With r²SCAN, we obtain for AlBe2Ge2N5 in No. 4 an energy of formation of -0.93 eV/atom.

With r²SCAN, we obtain for Sn4Ta5 in No. 83 a volume of 20.7 Å³/atom.

Calculations on Cr3SiTe4 in No. 65 with r²SCAN yield a net moment of 0.38 μB/atom.

With r²SCAN, we obtain for ordered In0.6Al0.4N in No. 5 a volume of 13.2 Å³/atom.